Calculated properties

formula; space group; system; theory; remark; result
delta-TaN; #225; -; SCAN; -; "C44 45.34 GPa; ν_VRH 0.362; isotropic aggregate VP 5.754 km s⁻¹; vt (polycrystal) 2.677 km s⁻¹; Debye temperature derived from elastic moduli 409.6 K"
Ti3Mo3Cu7; R3m; -; EAM (force field); -; "C44 42.17 GPa; ν_VRH 0.323; isotropic aggregate VP 5.229 km s⁻¹; vt (polycrystal) 2.675 km s⁻¹; Debye temperature derived from elastic moduli 369.4 K"
GaIn3N3As; #156; -; GFN1-xTB (tight binding); doubtful: the cell is unstable against strain in DFT; "C44 14.00 GPa; ν_VRH 0.355; hardness (Vickers, empirical estimate) 3.363 GPa; isotropic aggregate VP 4.019 km s⁻¹; vt (polycrystal) 1.904 km s⁻¹; Debye temperature derived from elastic moduli 243.6 K"
Cd2SSe; P3m1; -; Stillinger-Weber (force field); -; C44 33.44 GPa
Hf7CN6; #166; -; PET-OMat-S (machine-learned potential); -; "C44 167.8 GPa; ν_VRH 0.259; isotropic aggregate VP 5.719 km s⁻¹; vt (polycrystal) 3.262 km s⁻¹; Debye temperature derived from elastic moduli 474.2 K"
VMo2N3; P-6m2; -; MACE-MPA-0 (machine-learned potential); -; "C44 161.5 GPa; ν_VRH 0.301; isotropic aggregate VP 8.542 km s⁻¹; vt (polycrystal) 4.560 km s⁻¹; Debye temperature derived from elastic moduli 712.4 K"
palladium nickel silicide (PdNiSi4); #166; -; PET-OMat-S (machine-learned potential); doubtful: it relaxed to a cell whose proportions differ from the given one's by over 8%; "C44 27.74 GPa; ν_VRH 0.388; isotropic aggregate VP 5.811 km s⁻¹; vt (polycrystal) 2.485 km s⁻¹; Debye temperature derived from elastic moduli 340.3 K"
Ge4SeTe3; P4/mmm; -; MACE-MPA-0 (machine-learned potential); -; "C44 16.82 GPa; ν_VRH 0.247; isotropic aggregate VP 3.945 km s⁻¹; vt (polycrystal) 2.287 km s⁻¹; Debye temperature derived from elastic moduli 255.2 K"
cesium tin chloride (CsSnCl3); #221; at the lattice parameters of CsGeCl3; RPBE; -; "C44 6.47 GPa; ν_VRH 0.342"
Sr2SiCO6; #155; -; SevenNet-l3i5+D3(BJ) (machine-learned potential); -; "C44 26.20 GPa; ν_VRH 0.338; isotropic aggregate VP 5.115 km s⁻¹; vt (polycrystal) 2.530 km s⁻¹; Debye temperature derived from elastic moduli 340.0 K"
Hg2MgSeTe2; #156; -; PBE; -; "C44 11.45 GPa; ν_VRH 0.344; isotropic aggregate VP 2.920 km s⁻¹; vt (polycrystal) 1.425 km s⁻¹; Debye temperature derived from elastic moduli 147.3 K"
PtPdGa2 intermetallic; #123; -; PET-OMat-S (machine-learned potential); -; "C44 37.16 GPa; ν_VRH 0.426"